{"formula": "α-anhydrous magnesium sulfate", "xc": "GGA-PBEsol", "enthalpy of formation [eV/atom]": -2.02, "lab value": "formation enthalpy -1284.9 kJ/mol (298 K)"}
{"formula": "10H-zinc monosulfide", "case": "-0.75% (11-20) biaxial strain", "xc": "MACE-MPA-0 (machine-learned potential)", "strain-induced change in total energy [meV/atom]": 0.873, "half-trace of the in-plane stress tensor (compression negative) [GPa]": -0.925}
{"formula": "TiWPtAl3", "sg": "No. 38", "case": "-2% uniaxial deformation along [010]", "xc": "AM05", "theoretical band-gap energy [eV]": 0.00}
{"formula": "mercury(II) selenide (HgSe)", "sg": "No. 160", "xc": "GGA-PBEsol", "lowest optical phonon frequency at Γ (imaginary shown as negative) [cm^-1]": 15.68}
{"formula": "Ca4AsSbO", "sg": "No. 107", "xc": "vdW-DF", "m_h* (harmonic average over directions) [m₀]": 0.317}
{"formula": "MgHfZrIn", "sg": "No. 10", "xc": "HISS", "theoretical band-gap energy [eV]": 0.00}
{"formula": "baria (BaO)", "sg": "No. 216", "xc": "r²SCAN", "calculated density [g cm⁻³]": 4.902, "average nearest-neighbor distance ⟨d_NN⟩ [Å]": 2.565, "lattice constant a [Å]": 5.923, "shortest Ba nearest-neighbor distance [Å]": 2.565, "lab value": "BaO (rock salt, Fm-3m): density 6.001 g/cm³ (296 K, X-ray density)"}
{"formula": "YCd2NbO6", "sg": "R3", "xc": "GAM", "average high-frequency dielectric constant": 4.998, "n_∞ (orientational average)": 2.236, "signed birefringence (n_ε − n_ω)": -0.080}
{"formula": "NaLi2F3", "sg": "No. 139", "xc": "HSE", "lowest optical phonon frequency at Γ (imaginary shown as negative) [cm^-1]": -60.90}
{"formula": "CaAgRhH6", "sg": "No. 216", "case": "+0.75% uniaxial deformation along [001]", "xc": "GGA-PBEsol", "lowest optical phonon frequency at Γ (imaginary shown as negative) [cm^-1]": -140.5, "average high-frequency dielectric constant": 5.943, "n_∞ (orientational average)": 2.438, "signed birefringence (n_ε − n_ω)": 0.005}
{"formula": "NiRhAl2", "sg": "No. 156", "xc": "GGA-PBEsol", "density of states N(E) averaged over approximately E_F ± 0.2 eV [states/eV per atom]": 0.617, "average electron speed at the Fermi level [10⁵ m/s]": 3.912, "shear modulus (VRH average) [GPa]": 63.73, "Young's modulus (Voigt–Reuss–Hill average) [GPa]": 167.6, "elastic stiffness c11 [GPa]": 234.5, "elastic stiffness c12 [GPa]": 102.5}
{"formula": "Nb2PtAl3", "sg": "No. 65", "case": "-1% (001) biaxial strain", "xc": "PET-OMAD-S (machine-learned potential)", "lowest optical phonon frequency at Γ (imaginary shown as negative) [cm^-1]": 91.01}